compound & space group & system & method & remark & mean electron effective mass [electron masses] & expt. \\
\hline
θ-Al2O3 & C2/m & +3.6% uniaxial strain along [100] & DFT (PBEsol) & - & 0.37 & - \\
MgCdHg2Te4 & P3m1 & - & hybrid DFT (HSE06) & - & 0.06 & - \\
CdLi₄N₂ & C2/m, #12 & biaxially strained by -2.4% in the (0001) plane & hybrid DFT (HSE06) & doubtful & 0.56 & - \\
1T-HfS2 & P-3m1 & - & DFT (r2SCAN) & - & 0.61 & - \\
ScAl₄LaO₉ & Cm, #8 & - & DFT (r2SCAN) & doubtful & 0.95 & - \\
C₁₇H₁₀N₅O₈S₄ & P-1, #2 & - & mTASK & doubtful & 6.21 & - \\
ZnCdMg₄S₆ & P2/m, #10 & pressure: 4 GPa & DFT (r2SCAN) & - & 0.33 & - \\
NbNaSe₂ & P-6m2, #187 & - & hybrid DFT (HSE06) & - & 0.48 & - \\
hexagonal WO₃ & P6/mmm, #191 & - & DFT (r2SCAN) & - & 0.28 & WO3 (P21/c): electron mass 0.9 m_e (298 K, approximate value) \\
C₄H₅NO₃ & P2₁2₁2₁, #19 & pressure: 2 GPa & r2SCAN+rVV10 & doubtful & 5.71 & - \\
GaAlSSe₂ & P1, #1 & - & DFT (r2SCAN) & - & 0.46 & - \\
CH₃N₃O₂S & P-1, #2 & uniaxial [001] strain of +3% & r2SCAN+rVV10 & - & 5.56 & - \\